Calculated properties

According to LAK, the strontium zirconium tin oxide Sr2ZrSnO6 (space group P4/mbm, no. 127) (remark: doubtful: it includes the strain energy of another functional's geometry) has an energy relative to the ordered I4/m structure of 9.782 meV per atom.

At the rigid-ion Morse (force field) level, the strontium titanium tin oxide Sr2TiSnO6 (space group P4/mcc, no. 124) (remark: doubtful) shows an energy relative to the ordered I4/m structure of 3.753 meV per atom.

According to DFT-PBEsol, the strontium hafnium zirconium oxide Sr2HfZrO6 (space group P4/mcc, no. 124) (remark: doubtful: it includes the strain energy of another functional's geometry) has an energy relative to the ordered I4/m structure of 0.335 meV per atom.

According to PW91, the strontium zirconium titanium oxide Sr2ZrTiO6 (space group P4/mcc, no. 124) has an energy relative to the ordered I4/m structure of 12.51 meV per atom.

According to HSEsol, the strontium hafnium titanium oxide Sr2HfTiO6 (space group P4/mbm, no. 127) (remark: doubtful: it includes the strain energy of another functional's geometry) has an energy relative to the ordered I4/m structure of 1.427 meV per atom.